Calculated properties

Compound; Symmetry; Functional; Remark; Maximum zone-center phonon frequency (no LO-TO splitting) [1/cm]
POF; Pna21; HSE06+D3(BJ); without LO-TO splitting; 969